Computed values

* pristine (010) facet of Pnma NiSi (smallest lattice constant b), surface Ni atom (bonded to 4 Si, and to C and Al of the adsorbate; 0.3 Å above the adsorbate-free surface's top heavy atom) beside intact adsorbed AlMe3, at a coverage of 0.89/nm²: r2SCAN ΔSCF on r2SCAN+rVV10 geometries (remark: its lab check passed, but had no case like this; the thin slab distorts; the surface is metastable, as it has a lower form; at best metastable, as a reacted form is lower) core-level Ni 2p3/2 binding-energy shift (relative to the substrate's own line) -0.54 eV, initial-state part of the Ni 2p3/2 shift (relative to the substrate's own line) -0.51 eV, final-state (screening) part of the Ni 2p3/2 shift (relative to the substrate's own line) -0.03 eV